When Li₅NS (I4₁md, No. 109) is calculated with HSE06, the calculated bandgap energy is 3.16 eV.
We ran r²SCAN on Cs₂CdO₂ (Pbcn, No. 60) and found that its calculated bandgap energy is 2.22 eV.
When BaMn(SeO₄)₂ (P321, No. 150) is calculated with r²SCAN, the calculated bandgap energy is 2.56 eV.
When Ga₃PSe₃ (Cmc2₁, No. 36) is calculated with r²SCAN, the calculated bandgap energy is 1.44 eV.
When LuPtSi2 (Immm) is calculated with PBE, the calculated bandgap energy is 0.00 eV.
When CsBeCl₃ (Pm-3m, No. 221) is calculated with r²SCAN, the calculated bandgap energy is 2.89 eV.
When Cs₃Er₂F₉ (R3m, No. 160) is calculated with HSE06 (remark: 4f levels left out), the calculated bandgap energy is 8.91 eV.
When silver trifluoride (R-3c, No. 167) is calculated with r²SCAN, the calculated bandgap energy is 0.66 eV.
When potassium hexafluorotantalate (R-3, No. 148) is calculated with HSE06, the calculated bandgap energy is 8.55 eV.
When Sb2OS2 (C2) is calculated with r2SCAN+rVV10, the calculated bandgap energy is 0.61 eV.
When AcBe₂F₇ (Cm, No. 8) is calculated with HSE06, the calculated bandgap energy is 9.70 eV.
We ran HSE06 on arsenopyrite-type FeAsSe and found that its calculated bandgap energy is 1.14 eV. As measured, it has a band gap of 0.6 eV (arsenopyrite type, ceramic, thermal gap, from data at 600-900 K, resistivity versus temperature).
When CsHgIn₂Sb₃ (P4₂/mmc, No. 131) is calculated with HSE06, the calculated bandgap energy is 0.00 eV.
When Rb₁₇Gd₅O₁₆ (Cm, No. 8) is calculated with r²SCAN, the calculated bandgap energy is 2.20 eV.
When CsRbAu2 (Fm-3m) is calculated with HSE06, the calculated bandgap energy is 0.65 eV.
We ran PBE on indium(I) chloride (Pnma, No. 62) and found that its calculated bandgap energy is 1.65 eV.
We ran HSE06 on Bi₄Se₃S₃ (P2₁/m, No. 11) and found that its calculated bandgap energy is 1.67 eV.
We ran HSE06 on AgHgSI (I2₁2₁2₁, No. 24) and found that its calculated bandgap energy is 1.55 eV.
We ran HSE06 on cesium selenide (Fm-3m, No. 225) and found that its calculated bandgap energy is 2.68 eV.
When alpha-lithium gallate is calculated with DD-r2SCANH with spin-orbit coupling, the calculated bandgap energy is 7.52 eV. Experiment gives LiGaO2 (orthorhombic, Pna21) a band gap of 5.6 eV.
We ran r²SCAN on Li₂Mn₅Ga₅ (P-3m1, No. 164) and found that its calculated bandgap energy is 0.00 eV.
When Cs₃InH₆ (I4/m, No. 87) is calculated with r²SCAN, the calculated bandgap energy is 2.45 eV.
We ran r2SCAN+U on RbFe₂F₇ (P-62m, No. 189) and found that its calculated bandgap energy is 3.10 eV.
When Cs4K2Ni2O7 (C2/m) is calculated with r2SCAN+rVV10, the calculated bandgap energy is 0.26 eV.